orthorhombic Ni3Mo (Pmmn) by r²SCAN → magnetic moment per atom 0.00 μB/atom
RaO (Fm-3m) by r²SCAN+rVV10 → magnetic moment per atom 0.00 μB/atom
tetragonal FeRb2O2 (I4/mmm) by r²SCAN (remark: the magnetic order is undecided) → magnetic moment per atom 0.00 μB/atom
rhombohedral Be7Cr6 (R-3m) by GGA-PBE → magnetic moment per atom 0.00 μB/atom
tetragonal AlMg2LiSe4 (I-4) by HSEsol → magnetic moment per atom 0.00 μB/atom
LiInW2O8 (C2/c) by r²SCANh → magnetic moment per atom 0.00 μB/atom
tetragonal SrHCl (P4/nmm) by HSE → magnetic moment per atom 0.00 μB/atom
Te2Br (Pmmn) by r²SCAN → magnetic moment per atom 0.00 μB/atom